Relaxed structures from a DFT study of Al on Ga's site near the interface of amorphous HfO2 on amorphous InGa3Zn2O8

They can include metastable forms and reference structures, such as a clean host or a free molecule. Learned potentials proposed many of the starting structures, and made any amorphous part.

A periodic cell (AlGa29Hf40In10O160Zn20, charge -1, net moment 1 μB), relaxed in HSE06:
260
Lattice="11 0 0 0 11 0 0 0 25.96" pbc="T T T"
O 6.288 8.381 0.005
Ga 0.866 4.856 0.179
O 0.625 1.334 0.373
Al 1.814 9.304 0.593
O 4.506 5.754 0.727
O 0.637 8.008 0.735
O 4.312 10.991 0.659
O 10.271 5.839 0.939
O 3.416 8.485 0.898
Zn 4.765 1.895 0.993
In 9.74 2.442 1.1
O 7.695 9.967 1.305
Zn 7.28 0.856 1.704
O 1.827 5.495 1.669
O 7.188 5.869 1.708
Zn 7.091 7.974 1.789
In 9.777 9.838 1.826
O 1.067 10.319 1.881
Ga 1.401 1.266 2.119
O 6.225 2.622 2.132
Zn 5.721 4.582 2.113
Ga 4.495 9.777 2.093
O 3.147 2.018 2.17
Ga 0.501 6.771 2.24
O 9.073 7.801 2.31
O 0.584 3.01 2.387
O 9.346 0.863 2.466
O 8.888 3.719 2.543
Ga 8.899 5.598 2.533
In 3.454 6.767 2.461
Zn 2.623 3.832 2.697
O 5.212 8.079 2.847
O 5.762 0.055 2.984
O 1.698 7.852 3.127
O 4.225 4.913 3.364
O 10.596 5.781 3.533
O 3.33 10.162 3.466
Zn 7.56 2.84 3.635
Zn 4.037 1.003 3.705
Ga 1.491 9.658 3.721
Ga 0.17 4.06 3.882
O 1.173 0.735 4.044
O 10.315 9.649 3.958
O 8.186 6.07 4.277
In 10.091 0.797 4.507
In 9.069 7.965 4.479
Ga 6.749 10.656 4.461
O 1.901 4.268 4.556
O 7.107 8.888 4.642
Ga 5.45 7.89 4.701
O 8.02 0.985 4.927
O 3.459 6.899 4.872
O 10.248 2.964 5.032
O 6.59 3.591 5.069
Ga 3.459 5.056 5.16
O 3.688 1.953 5.279
Ga 7.223 5.206 5.541
O 1.61 9.302 5.579
O 5.9 6.449 5.707
O 5.886 0.226 5.98
In 1.905 1.237 6.017
Ga 2.763 8.031 6.123
Zn 5.072 2.91 6.163
O 4.578 8.695 6.326
O 9.733 7.907 6.443
O 10.811 0.331 6.553
Zn 0.019 9.325 6.693
Ga 7.456 1.104 6.764
Ga 10.456 3.403 6.803
O 4.077 4.535 6.835
Ga 4.745 10.377 7.112
O 1.063 2.648 7.312
O 7.945 5.194 7.262
O 10.545 5.155 7.278
O 3.034 0.004 7.393
Zn 5.665 7.238 7.411
O 6.326 2.327 7.568
O 9.1 2.332 7.58
Ga 9.131 6.615 7.608
O 2.056 7.437 7.713
O 8.315 10.768 7.792
Ga 9.924 0.652 8.207
O 7.409 7.652 8.234
Zn 0.938 5.898 8.262
O 5.781 10.398 8.615
In 7.696 3.615 8.674
O 0.411 9.821 8.671
Ga 4.221 4.671 8.768
O 4.555 6.659 8.891
Ga 7.454 9.421 8.855
Ga 2.208 10.346 8.907
Zn 1.781 2.657 9.024
Zn 5.481 1.534 9.178
O 3.779 2.879 9.163
O 10.208 6.9 9.209
Ga 2.86 7.396 9.449
O 6.023 4.635 9.581
O 2.376 5.472 9.601
O 3.462 9.183 9.599
O 1.966 0.783 9.989
O 9.908 1.006 10.05
Ga 10.73 8.69 10.01
O 7.183 2.063 10.093
O 8.956 9.328 10.134
In 6.336 6.647 10.188
O 8.877 4.16 10.46
O 6.434 8.836 10.489
O 1.345 7.839 10.609
Ga 9.565 5.873 10.672
Ga 4.876 9.892 10.679
O 4.851 0.712 10.788
O 1.122 3.157 10.766
Ga 8.305 0.941 11.017
Zn 0.487 0.458 11.143
In 3.335 2.004 11.202
O 8.158 6.861 11.179
Ga 1.846 4.818 11.392
Zn 7.239 3.484 11.559
O 3.531 4.027 11.707
O 10.986 5.343 11.698
Ga 7.963 8.809 11.679
O 5.11 6.675 11.879
O 0.105 9.616 11.865
In 10.282 3.149 12.022
O 7.702 10.69 12.219
O 4.533 9.383 12.396
O 8.361 2.104 12.512
Ga 4.735 5.062 12.528
Ga 1.146 8.053 12.496
O 0.014 1.31 12.843
O 2.118 6.341 12.831
O 2.845 0.976 12.94
O 6.22 4.103 12.99
Zn 5.705 8.066 13.192
O 1.298 3.746 13.353
O 10.61 7.426 13.425
O 7.608 8.254 13.37
Zn 10.395 10.425 13.471
Zn 3.462 10.237 13.629
O 9.724 4.202 13.81
Hf 0.26 5.534 13.867
Hf 7.433 0.805 14.088
Hf 1.594 1.976 14.1
O 2.124 8.63 14.066
O 4.299 5.248 14.376
Zn 8.936 7.49 14.528
O 5.752 2.019 14.726
Hf 3.187 6.931 14.707
O 8.932 10.684 14.738
O 4.931 7.94 14.975
Hf 5.721 4.01 15.051
O 0.515 10.751 15.081
O 8.505 2.134 15.34
O 6.134 10.614 15.288
O 1.665 5.693 15.367
O 3.069 2.469 15.507
O 3.304 10.596 15.532
O 7.313 5.051 15.599
O 10.079 5.952 15.617
O 0.459 2.148 15.78
Hf 9.127 4.099 15.796
Hf 9.96 0.839 16.114
Hf 4.619 0.984 16.12
O 7.967 7.904 16.155
Hf 1.59 9.449 16.157
Hf 6.17 8.851 16.436
O 2.722 7.675 16.606
O 0.006 8.104 16.726
O 5.418 3.927 17.046
O 10.956 4.1 17.042
Hf 0.677 6.192 17.076
Hf 1.843 2.978 17.159
O 10.088 10.377 17.516
O 5.947 1.185 17.633
O 5.491 7.163 17.556
O 8.447 4.261 17.712
Hf 6.845 5.595 17.816
Hf 9.136 8.484 17.751
O 9.536 1.821 17.895
O 3.501 1.863 17.896
O 4.944 9.682 17.938
O 7.481 9.669 17.927
O 2.159 10.095 17.897
O 2.17 4.822 18.011
Hf 3.69 8.058 18.443
O 1.057 1.779 18.573
O 8.241 6.828 18.679
Hf 5.277 2.817 18.819
Hf 10.061 3.633 18.895
O 10.755 5.747 18.907
O 1.662 7.503 18.994
Hf 6.401 10.915 19.232
Hf 10.069 0.408 19.266
Hf 2.667 0.492 19.324
O 6.081 4.737 19.436
O 10.136 8.418 19.553
O 3.832 6.421 19.671
O 6.911 2.075 19.814
Hf 1.775 5.614 19.921
O 4.619 0.915 19.999
O 3.258 9.396 20.097
O 8.357 10.793 20.125
O 0.78 10.769 20.169
O 0.725 3.892 20.326
O 8.853 4.504 20.255
O 4.191 3.423 20.447
Hf 9.458 6.485 20.438
O 9.87 2.067 20.467
Hf 0.967 8.758 20.516
O 6.141 9.745 20.956
O 2.355 1.601 21.14
Hf 4.726 5.308 21.191
Hf 7.594 3.261 21.289
O 0.409 6.781 21.265
O 8.059 7.68 21.316
Hf 0.554 2.292 21.541
O 2.649 5.584 21.748
Hf 8.111 9.618 21.815
Hf 4.368 9.042 21.875
O 10.268 9.491 21.924
Hf 4.199 1.989 22.018
O 6.621 4.898 21.99
O 5.292 7.174 22.001
O 2.275 8.433 22.155
O 9.122 5.698 22.448
O 6.214 2.139 22.507
O 4.201 10.952 22.538
O 8.676 2.824 22.942
O 4.222 3.957 22.91
Hf 7.233 6.672 22.94
O 0.445 3.467 23.134
Hf 1.624 6.759 23.078
O 0.445 0.919 23.247
O 7.219 8.693 23.493
O 8.679 10.74 23.501
Hf 10.659 10.142 23.746
Hf 9.63 4.394 23.884
O 0.283 8.186 23.926
O 3.142 1.686 24.04
O 4.294 8.911 24.009
Hf 7.086 2.201 24.411
O 3.104 6.366 24.399
O 0.308 5.786 24.504
O 5.788 5.973 24.464
Hf 3.885 10.831 24.584
O 6.074 0.302 24.68
Hf 1.254 2.198 24.671
O 8.498 6.541 24.71
Hf 4.141 4.495 24.787
O 1.949 10.199 25.049
O 8.009 3.93 25.058
Hf 7.489 9.955 25.149
O 5.407 3.006 25.394
Hf 10.197 7.362 25.401
Hf 4.622 7.461 25.379
O 10.662 3.505 25.534
O 2.325 3.832 25.457
O 9.613 9.404 25.522
Zn 7.202 5.498 25.807
O 8.209 1.294 25.88

A periodic cell (AlGa59Hf80In20O320Zn40), relaxed in HSE06:
520
Lattice="11 11 0 -11 11 0 0 0 25.96" pbc="T T T"
O -4.729 8.389 0.012
O 6.243 8.404 0.019
Ga 0.862 4.853 0.167
Ga 0.853 15.858 0.165
O 0.636 1.344 0.397
O 0.618 12.339 0.388
Al 1.801 9.319 0.6
Ga -9.206 9.364 0.565
O 4.489 5.759 0.743
O -6.713 10.991 0.664
O 4.306 10.99 0.672
O 4.507 16.752 0.735
O 0.594 8.046 0.766
O 0.47 19.104 0.848
O -0.738 5.846 0.941
O -7.569 8.461 0.908
O 3.392 8.485 0.913
O -0.735 16.852 0.932
Zn -6.249 12.897 0.991
Zn 4.765 12.892 0.986
In -1.25 2.43 1.105
In -1.252 13.447 1.107
O -3.305 9.977 1.299
O 7.709 9.957 1.298
O 1.813 5.499 1.666
O -3.815 5.861 1.704
Zn 7.286 11.842 1.694
Zn -3.725 11.863 1.689
O 1.816 16.514 1.651
O -3.828 16.854 1.705
Zn -3.918 7.97 1.779
Zn 7.063 7.97 1.779
In -1.228 9.835 1.82
In 9.778 9.798 1.828
O 1.069 10.331 1.902
O -9.96 10.375 1.957
Ga -6.509 9.776 2.093
Ga 4.486 9.774 2.096
Ga -9.599 12.289 2.148
Ga 1.403 12.269 2.124
O -4.79 13.627 2.139
O 6.211 13.622 2.142
Zn -5.313 15.588 2.076
Zn 5.7 15.581 2.076
Ga 0.493 6.774 2.239
O -7.852 13.027 2.194
O 3.145 13.02 2.178
O -1.953 7.806 2.323
Ga 0.502 17.774 2.256
O 0.584 3.017 2.41
O 0.588 14.014 2.395
In 3.459 17.764 2.449
O -1.999 18.777 2.356
O -2.105 3.716 2.548
Ga -2.106 5.597 2.525
In 3.442 6.769 2.454
O 9.343 11.848 2.475
O -1.653 11.863 2.472
Ga -2.114 16.625 2.534
O -2.098 14.735 2.553
Zn 2.608 3.845 2.702
Zn 2.606 14.838 2.69
O -5.788 8.079 2.857
O 5.199 8.077 2.859
O -5.234 11.056 2.982
O 5.77 11.05 2.985
O 1.691 7.846 3.141
O 1.716 18.847 3.136
O 4.215 4.915 3.372
O 4.215 15.907 3.363
O -0.414 5.789 3.537
O -7.663 10.164 3.478
O 3.333 10.163 3.481
O -0.411 16.791 3.538
Zn -3.461 13.89 3.611
Zn 7.542 13.867 3.615
Ga -9.494 9.65 3.732
Ga 1.493 9.655 3.723
Zn -6.957 12.007 3.713
Zn 4.042 12.008 3.701
Ga 0.156 4.069 3.894
Ga 0.15 15.065 3.88
O -0.7 9.646 3.964
O -0.714 20.633 3.977
O -9.833 11.747 4.091
O 1.164 11.736 4.062
O -2.819 6.059 4.28
O -2.814 17.047 4.304
In -1.943 7.958 4.475
Ga -4.255 10.647 4.459
Ga 6.738 10.646 4.468
In -0.918 11.793 4.502
In 10.081 11.784 4.503
In -1.966 18.959 4.498
O 1.888 4.278 4.573
O 1.884 15.274 4.557
Ga -5.557 7.877 4.705
Ga 5.426 7.873 4.709
O -3.902 8.882 4.661
O 7.078 8.88 4.68
O 3.461 6.905 4.879
O -2.977 11.954 4.942
O 8.02 11.954 4.945
O 3.468 17.895 4.879
O -0.758 2.959 5.039
O -0.752 13.956 5.035
O -4.4 14.569 5.095
O 6.601 14.573 5.088
Ga 3.452 5.06 5.161
Ga 3.447 16.051 5.152
O -7.318 12.95 5.291
O 3.678 12.953 5.279
Ga -3.779 5.198 5.544
O 1.602 9.302 5.582
Ga -3.787 16.194 5.558
O 1.604 20.29 5.584
O -5.098 6.442 5.712
O 5.889 6.437 5.716
O -5.132 11.225 5.969
O 5.863 11.231 5.975
In -9.101 12.242 6.026
In 1.899 12.234 6.013
Ga 2.752 8.03 6.125
Ga 2.758 19.02 6.123
Zn -5.937 13.907 6.172
Zn 5.064 13.906 6.163
O -6.43 8.689 6.329
O 4.564 8.69 6.336
O -1.273 7.896 6.438
O -1.277 18.896 6.452
O -0.204 0.318 6.562
O -0.2 11.322 6.554
Zn 0.007 9.316 6.687
Zn 0.01 20.314 6.69
Ga -0.556 3.396 6.805
O 4.069 4.532 6.833
Ga -3.561 12.091 6.759
Ga 7.438 12.094 6.763
Ga -0.55 14.395 6.802
O 4.068 15.53 6.826
Ga -6.264 10.372 7.105
Ga 4.734 10.374 7.11
O 1.043 2.628 7.323
O -0.458 5.142 7.289
O -3.051 5.186 7.263
O 1.05 13.627 7.314
O -0.46 16.139 7.29
O -3.056 16.185 7.275
Zn -5.342 7.231 7.412
Zn 5.654 7.234 7.415
O -7.977 10.996 7.387
O 3.021 10.999 7.385
O -1.915 2.326 7.575
Ga -1.878 6.613 7.61
O -4.68 13.315 7.57
O -1.91 13.326 7.574
O 6.316 13.32 7.568
Ga -1.879 17.609 7.618
O 2.046 7.426 7.707
O 2.049 18.423 7.707
O -2.697 10.759 7.783
O 8.298 10.761 7.788
O -3.595 7.646 8.222
O 7.401 7.645 8.226
Ga -1.093 11.648 8.194
Ga 9.904 11.648 8.195
Zn 0.926 5.894 8.274
Zn 0.926 16.893 8.273
O -5.224 10.391 8.6
O 5.774 10.391 8.606
In -3.314 3.608 8.673
O 0.408 9.804 8.66
In -3.312 14.603 8.678
O 0.413 20.797 8.664
Ga 4.21 4.67 8.768
Ga -3.555 9.412 8.848
Ga 4.21 15.67 8.761
O -6.455 6.658 8.886
O 4.545 6.658 8.891
Ga 7.444 9.411 8.85
Ga -8.799 10.336 8.903
Ga 2.199 10.339 8.901
Zn 1.78 2.655 9.025
Zn 1.78 13.655 9.02
O -0.802 6.896 9.204
Zn -5.526 12.535 9.182
Zn 5.471 12.542 9.182
O -7.227 13.877 9.153
O 3.772 13.88 9.152
O -0.801 17.891 9.21
Ga 2.85 7.391 9.444
Ga 2.851 18.388 9.445
O 6.013 15.64 9.549
O 2.372 5.463 9.594
O -7.544 9.174 9.585
O 3.454 9.177 9.584
O -4.987 15.638 9.555
O 2.372 16.463 9.594
Ga -0.277 8.689 10.01
O -9.045 11.776 9.974
O 1.953 11.779 9.971
O -1.097 11.989 10.026
O 9.904 11.989 10.027
Ga -0.275 19.685 10.012
O -2.053 9.319 10.119
O 8.949 9.317 10.12
O -3.823 13.058 10.096
O 7.177 13.061 10.092
In -4.678 6.639 10.189
In 6.323 6.639 10.191
O -2.135 4.161 10.438
O -2.134 15.158 10.444
O -4.575 8.83 10.475
O 6.426 8.831 10.476
O 1.337 7.827 10.598
O 1.339 18.824 10.602
Ga -1.444 5.866 10.672
Ga -6.134 9.883 10.674
Ga 4.867 9.886 10.67
Ga -1.444 16.864 10.678
O 1.125 3.15 10.762
O -6.173 11.701 10.768
O 4.825 11.706 10.768
O 1.124 14.15 10.759
Ga -2.689 11.941 11.012
Ga 8.309 11.942 11.009
Zn -10.518 11.444 11.131
Zn 0.482 11.448 11.13
O -2.853 6.856 11.162
In -7.682 12.997 11.205
In 3.314 12.998 11.205
O -2.853 17.855 11.165
Ga 1.846 4.81 11.4
Ga 1.844 15.809 11.399
Zn -3.745 14.479 11.572
Zn 7.256 14.48 11.569
O 3.534 4.019 11.696
O -0.024 5.326 11.688
Ga -3.047 8.809 11.67
Ga 7.954 8.809 11.671
O 3.53 15.019 11.698
O -0.024 16.324 11.694
O 0.093 9.6 11.846
O 0.093 20.597 11.849
O -5.903 6.665 11.871
O 5.098 6.666 11.873
In -0.706 3.145 12.037
In -0.706 14.146 12.043
O -3.302 10.689 12.203
O 7.695 10.691 12.2
O -6.47 9.372 12.387
O 4.532 9.375 12.385
Ga 4.73 5.052 12.532
Ga 1.14 8.036 12.488
O -2.621 13.101 12.501
O 8.381 13.102 12.496
Ga 4.729 16.052 12.53
Ga 1.14 19.033 12.492
O 0.008 1.29 12.82
O 2.11 6.321 12.816
O 0.004 12.29 12.819
O 2.11 17.318 12.822
O -8.166 11.956 12.93
O 2.829 11.954 12.926
O -4.776 15.105 12.984
O 6.221 15.1 12.979
Zn -5.3 8.055 13.189
Zn 5.702 8.058 13.188
O 1.28 3.722 13.343
O 1.276 14.716 13.346
O -0.401 7.41 13.405
O -3.395 8.245 13.356
O 7.608 8.248 13.358
O -0.399 18.407 13.412
Zn -0.602 10.415 13.465
Zn 10.399 10.415 13.466
Zn -7.54 10.221 13.627
Zn 3.461 10.222 13.624
O -1.288 4.201 13.807
O -1.29 15.201 13.815
Hf 0.255 5.524 13.867
Hf 0.257 16.52 13.875
O 2.116 8.616 14.049
Hf 1.58 1.945 14.104
Hf -3.574 11.797 14.091
Hf 7.425 11.795 14.088
Hf 1.578 12.938 14.108
O 2.116 19.614 14.053
O 4.301 5.241 14.375
O 4.301 16.24 14.374
Zn -2.074 7.471 14.524
Zn -2.07 18.475 14.526
Hf 3.185 6.927 14.706
O -2.063 10.679 14.726
O 8.936 10.679 14.724
O -5.256 13.019 14.721
O 5.743 13.015 14.719
Hf 3.184 17.924 14.71
O -6.073 7.935 14.968
O 4.929 7.934 14.967
O -10.466 10.776 15.065
O 0.54 10.785 15.059
Hf -5.267 15.01 15.053
Hf 5.731 15.006 15.051
O -4.865 10.611 15.274
O 6.138 10.609 15.275
O -2.512 13.127 15.338
O 8.488 13.127 15.332
O 1.663 5.686 15.361
O 1.664 16.682 15.369
O -7.695 10.579 15.526
O 3.306 10.578 15.524
O -7.953 13.445 15.501
O 3.047 13.44 15.502
O -3.678 5.045 15.593
O -0.922 5.944 15.611
O -3.676 16.045 15.605
O -0.918 16.942 15.62
O 0.426 2.172 15.766
Hf -1.869 4.086 15.802
O 0.424 13.178 15.769
Hf -1.865 15.086 15.812
O -3.038 7.894 16.15
Hf -1.046 11.841 16.109
Hf 9.951 11.839 16.107
Hf -6.391 11.979 16.115
Hf 4.613 11.975 16.118
Hf -9.418 9.448 16.157
Hf 1.582 9.452 16.155
O -3.033 18.895 16.153
Hf -4.832 8.849 16.431
Hf 6.17 8.847 16.432
O 2.718 7.678 16.597
O 2.717 18.675 16.601
O 0.003 8.102 16.71
O 0.003 19.101 16.72
O -0.045 4.107 17.049
O -5.589 14.936 17.042
O 5.415 14.935 17.039
Hf 0.676 6.191 17.074
O -0.042 15.105 17.059
Hf 0.678 17.19 17.084
Hf 1.832 2.978 17.154
Hf 1.837 13.98 17.156
O -0.894 10.373 17.499
O 10.097 10.376 17.505
O -5.513 7.168 17.552
O 5.492 7.168 17.554
O -5.058 12.19 17.621
O 5.951 12.192 17.621
O -2.555 4.266 17.714
Hf -1.864 8.484 17.741
O -2.553 15.26 17.726
Hf -1.865 19.482 17.749
Hf -4.155 5.602 17.812
Hf -4.152 16.597 17.817
O -1.47 1.828 17.881
O -6.056 9.688 17.928
O -3.514 9.678 17.907
O 4.941 9.692 17.92
O 7.483 9.671 17.913
O -8.843 10.088 17.893
O 2.156 10.088 17.893
O -1.467 12.819 17.888
O -7.505 12.864 17.889
O 3.504 12.865 17.889
O 2.169 4.821 18.006
O 2.174 15.821 18.014
Hf -7.313 8.062 18.441
Hf 3.688 8.065 18.437
O 1.05 1.77 18.562
O 1.061 12.774 18.563
O -2.76 6.835 18.679
O -2.759 17.828 18.684
Hf -5.729 13.82 18.81
Hf 5.278 13.822 18.811
Hf -0.943 3.64 18.899
O -0.246 5.755 18.908
Hf -0.937 14.632 18.909
O -0.243 16.747 18.92
O 1.662 7.506 18.988
O 1.66 18.5 18.992
Hf -4.603 10.917 19.217
Hf 6.405 10.921 19.218
Hf -0.935 11.4 19.256
Hf 10.071 11.416 19.253
Hf -8.335 11.49 19.318
Hf 2.674 11.491 19.316
O -4.909 15.732 19.439
O 6.082 15.742 19.431
O -0.866 8.429 19.545
O -0.867 19.414 19.552
O 3.832 6.424 19.661
O 3.833 17.427 19.67
O -4.096 13.078 19.808
O 6.913 13.081 19.808
Hf 1.775 5.617 19.916
Hf 1.775 16.61 19.925
O -6.383 11.922 19.99
O 4.626 11.918 19.99
O -7.739 9.402 20.092
O 3.261 9.401 20.092
O -2.65 10.794 20.114
O 8.361 10.794 20.113
O -10.227 10.767 20.167
O 0.779 10.777 20.171
O 0.727 3.894 20.322
O -2.143 4.515 20.266
O 0.735 14.882 20.331
O -2.133 15.506 20.284
Hf -1.544 6.495 20.44
O -6.816 14.431 20.437
O 4.195 14.425 20.444
Hf -1.545 17.492 20.449
O -1.128 2.073 20.456
Hf 0.967 8.763 20.508
O -1.117 13.057 20.454
Hf 0.962 19.757 20.512
O -4.866 9.741 20.934
O 6.136 9.746 20.932
O -8.648 12.594 21.135
O 2.37 12.587 21.135
Hf 4.723 5.318 21.184
Hf 4.728 16.312 21.184
O 0.405 6.789 21.263
O -2.944 7.684 21.322
Hf -3.43 14.272 21.279
Hf 7.592 14.265 21.284
O 0.405 17.78 21.275
O -2.946 18.682 21.326
Hf 0.555 2.291 21.535
Hf 0.568 13.264 21.526
O 2.648 5.596 21.744
Hf -2.905 9.624 21.804
Hf 8.095 9.626 21.804
O 2.653 16.588 21.75
Hf -6.633 9.043 21.868
Hf 4.369 9.049 21.872
O -0.746 9.492 21.92
O -0.737 20.468 21.933
O -4.378 4.906 21.987
O -5.718 7.177 22.009
O 5.278 7.179 22.002
Hf -6.803 13 22.001
Hf 4.21 12.99 22.011
O -4.385 15.913 21.992
O 2.272 8.441 22.149
O 2.278 19.434 22.144
O -1.878 5.712 22.475
O -6.773 10.96 22.53
O 4.22 10.957 22.546
O 6.221 13.145 22.511
O -4.793 13.152 22.514
O -1.886 16.722 22.498
O -2.309 2.81 22.925
Hf -3.774 6.678 22.944
O -2.322 13.801 22.915
O -6.781 14.966 22.9
O 4.223 14.954 22.907
Hf -3.787 17.689 22.951
O 0.469 3.466 23.133
Hf 1.619 6.769 23.07
O 0.464 14.444 23.125
Hf 1.627 17.767 23.074
O 0.419 0.933 23.241
O 0.447 11.91 23.248
O -3.834 8.714 23.475
O 7.146 8.726 23.464
O -2.336 10.738 23.501
O 8.66 10.746 23.486
Hf -0.355 10.143 23.738
Hf -0.349 21.149 23.737
Hf -1.34 15.346 23.835
Hf -1.346 4.367 23.857
O 0.29 8.197 23.936
O -6.737 8.923 24.018
O 4.265 8.911 24.012
O -7.842 12.706 24.023
O 3.15 12.689 24.048
O 0.338 19.21 23.975
O 3.083 6.359 24.409
Hf -3.913 13.226 24.41
Hf 7.093 13.21 24.412
O 3.092 17.359 24.412
O 0.299 5.79 24.505
O -5.223 5.969 24.465
O 5.764 5.979 24.474
O 0.291 16.789 24.493
Hf 3.893 10.834 24.588
Hf -7.081 10.859 24.564
Hf 1.263 2.175 24.674
O -2.542 6.635 24.731
O -4.919 11.319 24.703
O 6.08 11.317 24.707
Hf 1.261 13.18 24.675
O -2.574 17.693 24.748
Hf 4.129 4.493 24.773
Hf 4.134 15.487 24.78
O -2.988 3.961 25.017
O -9.075 10.303 24.973
O -2.992 14.981 24.996
Hf -3.517 9.939 25.137
Hf 7.481 9.937 25.131
O 1.953 10.223 25.066
Hf -0.81 7.364 25.396
Hf -6.381 7.458 25.36
Hf 4.596 7.463 25.376
O -5.593 14.02 25.408
O 5.413 14.017 25.407
Hf -0.82 18.361 25.385
O -0.337 3.498 25.532
O 2.322 3.822 25.464
O -1.396 9.417 25.522
O -0.343 14.502 25.526
O 2.317 14.828 25.461
O -1.405 20.422 25.492
Zn -3.788 5.511 25.797
Zn -3.79 16.524 25.796
O 8.215 12.334 25.899
O -2.79 12.354 25.898
